Simulation summary

Within rev-vdW-DF2, the reaction RuCp(CO)* → Ru(Cp)* + CO* on Ru(10-11) (remark: this method missed its lab check) is found to have an intrinsic activation energy of the surface step, from the adsorbed reactant of 0.45 eV. Within RPBE//rev-vdW-DF2, CH₃CH₂CH₂CH₃* dissociation to CH₃CH₂CH₂CH₂* + H* at the (110) surface of molybdenum (remark: the reactant is unbound in this method, so this means little) is found to have an intrinsic activation energy of the surface step, from the adsorbed reactant of 0.89 eV.